First-principles data

amorphous Zn2SiO4 with one added Ni atom, q = 0, cell-to-cell mean by r2SCAN (remark: a learned potential made the glass; charge or spin leaves the guest in some cells) -> Ni Bader charge, initial configuration of migration 0.58 e, total spin magnetic moment at the initial NEB endpoint 1 μB, first-neighbor distance of Ni at the starting point of the migration path 1.84 Å, initial-state strain energy of the glass matrix for migration 1.71 eV
amorphous HfSiO4 with one added Ni atom, q = +1, cell-to-cell mean by r2SCAN (remark: a learned potential made the glass) -> Ni Bader charge, initial configuration of migration 0.76 e, total spin magnetic moment at the initial NEB endpoint 1 μB, first-neighbor distance of Ni at the starting point of the migration path 1.94 Å, initial-state strain energy of the glass matrix for migration 0.78 eV
RuTi [#221], nickel diffusion by exchange with a vacancy, occupying the Ru lattice site, associated with a missing Ru atom by r2SCAN -> Q_B(Ni, TS) from Bader charge analysis -1.08 e, magnetic moment of Ni at the transition state 0.51 μB, relaxation volume ΔV_rel at the transition state -0.4 Å³, minimum Ni-Ti distance at the transition state 2.57 Å, minimum Ni-Ru distance at the transition state 2.94 Å
molybdenum phosphide [#187], nickel diffusion by exchange with a vacancy, occupying the Mo lattice site, associated with a missing Mo atom by r2SCAN -> Bader charge of Ni in the lowest-energy configuration 0.27 e, m_Ni, lowest-energy state 0 μB, ΔV_rel (ground state) -4.3 Å³, shortest Ni–P interatomic distance in the most stable configuration 2.25 Å, shortest Ni–Mo interatomic distance in the most stable configuration 2.92 Å